First-principles data

Compound & Symmetry & System & Method & Result & measured \\
\hline
hexagonal TaB2 & - & - & r2SCAN+rVV10 & magnetic moment per atom 0.00 μB/atom & - \\
CuBTeSe & Cc & - & r²SCAN & heat of formation -0.02 eV/atom & - \\
Mg3Ga & Pm-3m & - & r²SCAN & density 2.97 g cm⁻³; ΔE vs. competing phases 44 meV/atom; crystal binding energy relative to isolated atoms 2.08 eV/atom; D(EF) 0.37 per eV per atom & - \\
Y3C5 & P4/mmm & (1 1 1) face & r²SCAN & surface energy γ 1.11 J/m^2 & - \\
rock salt ZrC & - & - & r2SCAN+rVV10 & magnetic moment per atom 0.00 μB/atom & - \\
chalcopyrite SnBeAs2 & - & - & at 0 K, r2SCAN+rVV10 & maximum clamped Pockels coefficient r^S 1.37 pm/V; largest product of refractive index cubed and clamped Pockels coefficient 54.7 pm/V; maximum clamped electro-optic figure of merit n³r/ε (ε along the field) 4.19 pm/V & - \\
Hf3PN & Cmcm & - & r²SCAN & bulk modulus B 195 GPa & - \\
zinc blende CoO & - & - & HSE & theoretical minimum direct band gap 2.49 eV; density 5.26 g cm⁻³; ΔE vs. competing phases -124 meV/atom & CoO (rock salt, Fm-3m): density 6.44 g/cm³ (303 K, X-ray density) \\